formula  space group  theory  optical dielectric constant (real part, 633 nm)  imaginary part of the dielectric function at 633 nm
Mg3Au5  P4/mmm  r2SCAN meta-GGA  -20  10
Y2Ni4GeP3  P4mm  r2SCAN meta-GGA  1.3  14
orthorhombic WMoB  Fmmm  r2SCAN meta-GGA  6.0  23
tetragonal Pt8Ga2As  P4/mmm  r2SCAN meta-GGA  -1.4  46
tetragonal CaLa2Pd4Ge3  P-4m2  r2SCAN meta-GGA  -0.39  12
rhombohedral Mg4Zn2In  R-3m  r2SCAN meta-GGA  -31  25
MgNi2In2  Pmmn  r2SCAN meta-GGA  -5.8  8.7
CaPdGe  P-62m  r2SCAN meta-GGA  -3.4  19
monoclinic Ca2RhCu  P2_1/m  r2SCAN meta-GGA  -2.2  14
orthorhombic CaMgNi  Pnma  r2SCAN meta-GGA  -9.6  18
monoclinic Pd8GeTe2  C2/m  r2SCAN meta-GGA  -3.3  19
tetragonal ScAu4Zn3  P4/mmm  r2SCAN meta-GGA  -9.7  14
cubic NbMnFeGe  F-43m  r2SCAN meta-GGA  4.8  20
Sm2ReC2  Pnma  r2SCAN meta-GGA  4.5  14
tetragonal Sr2Y2Sn2O  I4/mmm  r2SCAN meta-GGA  8.5  9.5
orthorhombic Ba3Zn11  Immm  r2SCAN meta-GGA  -7.8  20
trigonal CrMnSb2  P-3m1  r2SCAN meta-GGA  2.8  15
tetragonal Mg2MoIr5B2  P4/mbm  r2SCAN meta-GGA  8.2  20
Ba2IrGa6  P-3m1  r2SCAN meta-GGA  -8.0  18
monoclinic Y4Ni11In20  C2/m  r2SCAN meta-GGA  0.14  21
WMoSi4  P4/mmm  r2SCAN meta-GGA  23  7.1
tetragonal Ca2Au3Ga4Ge  P-4m2  r2SCAN meta-GGA  -10  17
cubic TiNbVSn  F-43m  r2SCAN meta-GGA  13  20
Ba6AgIn5  Cmmm  r2SCAN meta-GGA  -7.6  15
orthorhombic Mg6GaBi  Amm2  r2SCAN meta-GGA  -29  25
tetragonal Ba2Ag3ZnIn4  P-4m2  r2SCAN meta-GGA  -12  15
tetragonal Zr5Ru4Rh  P4/mmm  r2SCAN meta-GGA  1.8  19
cubic MgRuPdSn  F-43m  r2SCAN meta-GGA  -3.4  14
orthorhombic Sc2Zr5Al  Amm2  r2SCAN meta-GGA  -4.1  22
tetragonal CaCu4In8  I4/mmm  r2SCAN meta-GGA  -25  29
SrLaPt2Ga2  P-3m1  r2SCAN meta-GGA  -6.2  7.1
tetragonal Y2CoAu  P4/mmm  r2SCAN meta-GGA  1.4  12